compound; symmetry; system; theory; remark; result
AgCuAl; Imm2; neutral Ag vacancy, 27-atom cell, from the pure elements; PET-OMat-S (machine-learned potential); doubtful; energy of formation 0.78 eV
CaPdPb; P-62m; neutral Ca-on-Pd antisite (next to 6 Ca and 3 Pb), 27-atom cell; PBEsol; -; density of states within about 0.4 eV of the Fermi energy 0.481 states/eV per atom